We ran r²SCAN+rVV10 on a freestanding (101)-oriented tetragonal Hf$_{0.5}$Zr$_{0.5}$O$_{2}$ (P42/nmc) thin film with a thickness of 5 cation layers (Miller indices referred to a 3.6 × 3.6 × 5.2 Å cell, alternating Hf and Zr planes, 3 NH$_{3}$ adsorbed per 45 Å² cell on each surface) (remark: not checked against measurements; it may have no barrier to the lower form; sensitive to the arrangement of H; only metastable) and found that its average NH$_{3}$ Bader charge on the termination with the higher vacuum level (species bound to 1 cation) is 0.03 e.